[transition-state theory on optB88-vdW//r2SCAN+rVV10] amorphous HfO2 bearing 6.7 fluorine atoms per square nanometer, reaction MoO2Cl2 → MoO2Cl* + Cl* at a full inhibitor layer of butanethiol (bound by BuSH + F* → C4H9S* + HF; 4.2 per nm²), 1.19 nm² surface unit cell, gas-phase pressure of 10 Pa (remark: not checked against measurements; from a constrained structure, not a true saddle; one patch of a glass that a learned potential made; the slab has a lower form; with estimated vibrations): log10 of the forward rate constant from the adsorbed state (s⁻¹) at 400 °C = 2.9